First-principles data

Compound; Space group; Functional; Formation energy from the elements [eV/atom]
Hf4GeB6; P-6m2; DFT (r2SCAN); -1.0
LiRuTeO6; P-31c; DFT (r2SCAN); -1.2